{"compound": "H6 K2 Pt1", "space_group": "Fm-3m, No. 225", "method": "r2SCAN", "total magnetic moment per atom [Bohr magnetons per atom]": 0.00}
{"compound": "B3 Os2", "space_group": "P63/mmc, No. 194", "method": "r2SCAN", "total magnetic moment per atom [Bohr magnetons per atom]": 0.00}
{"compound": "Co3 Li2 N3 Na3", "space_group": "P-62m, No. 189", "method": "r2SCAN", "total magnetic moment per atom [Bohr magnetons per atom]": 0.00}
{"compound": "Ce2Mg2Al6C7", "space_group": "R-3m", "method": "r2SCAN", "total magnetic moment per atom [Bohr magnetons per atom]": 0.06}